When a Zn atom (with a share of the trapped electrons; neighbours O at 1.95, 1.95 and 2.04 Å; nearest metal Zn at 2.51 Å; 1.44 Å from the defect) at an O vacancy (charge 0; the missing O was bonded to 1 In, 1 Ga and 2 Zn; nearest metals Zn at 1.4 Å, Zn at 1.7 Å, In at 2.3 Å, Ga at 2.7 Å and Ga at 3.1 Å) in a-InGaZnO₄ (cooling rate 3 K/ps) is calculated with LAK ΔSCF on r²SCAN geometries (remark: not checked against measurements; a learned potential made the glass; includes a lasting rearrangement of the glass), the core-level Zn 2p binding-energy shift (relative to its element's mean in the defect-free film) is -0.34 eV.